compound  symmetry  system  functional  remark  surface energy [J/m2]
rock-salt lanthanum phosphide (001) surface  -  12.1 Å film  PET-OMat-S (machine-learned potential)  -  0.59
TaNbWC3 (010) surface  Imm2  6.7 Å film  RPBE  doubtful: it includes the strain energy of another functional's geometry  1.13
D022 tantalum trialuminide (100) surface  I4/mmm  3.8 Å film  DFT (LDA)  doubtful: it includes the strain energy of another functional's geometry  2.26
WMo (010) surface  Cmmm  4.4 Å film  MACE-MPA-0 (machine-learned potential)  -  2.83